Calculated properties

| crystal | symmetry | system | functional | remark | isotropic ⁸⁷Sr hyperfine coupling a [MHz] | axial ⁸⁷Sr hyperfine coupling b (A∥ = a + 2b) [MHz] |
|---|---|---|---|---|---|---|
| antiferrodistortive STO | - | sodium–scandium complex (Na_Sr–Sc_Ti), charge -1, spin 1/2, about C1 symmetry, nucleus: Sr with 12 O at 2.63 to 2.88 Å, 2.87 Å from the atom with the most spin | DD-PBE0 on HSE06 geometries | this charge is never the stable one; some of the distortion may be the host's own; the isotropic part lacks core polarization | 2.98 | -0.16 |
| monoclinic ZrO2 | P21/c | Nb on Zr's site next to Sr on Zr's site, charge 0, spin 1/2, about C1 symmetry, nucleus: Sr with 7 O at 2.34 to 2.47 Å, part of the defect, 2.38 Å from the atom with the most spin | DD-PBE0 on HSE06 geometries | this charge is never the stable one; the isotropic part lacks core polarization | -15.9 | -5.08 |
| baddeleyite-type hafnia | - | nitrogen–strontium complex (N_O–Sr_Hf), charge +2, spin 1/2, on the O site with 3 Hf at a mean 2.08 Å, about C1 symmetry, nucleus: Sr with 7 O at 2.27 to 3.03 Å and 1 N at 2.99 Å, part of the defect, 2.99 Å from the atom with the most spin | DD-PBE0 on HSE06 geometries | the isotropic part lacks core polarization | 0.45 | -0.11 |
| hexagonal La2O3 | P-3m1 | Sr on La's site next to a vacancy of O, charge 0, spin 1/2, on the O site with 6 La at a mean 2.73 Å, about Cs symmetry, nucleus: Sr with 6 O at 2.38 to 2.87 Å, part of the defect, 5.65 Å from the atom with the most spin | DD-PBE0 on HSE06 geometries | the isotropic part lacks core polarization | -20.6 | -2.96 |